Computed values

| Crystal | Space group | Theory | Strongest infrared line wavenumber [cm-1] | Maximum IR mode intensity [km/mol] | Total infrared absorption intensity [km/mol] | ω<sub>LO</sub>,max [cm-1] |
|---|---|---|---|---|---|---|
| BiO<sub>6</sub>PZn<sub>2</sub> | Pnma, orthorhombic | DFT-r2SCAN | 936 | 1182 | 6894 | 1128 |
| As<sub>2</sub>O<sub>12</sub>SZr<sub>2</sub> | Cc, monoclinic | DFT-r2SCAN | 839 | 2075 | 19262 | 1216 |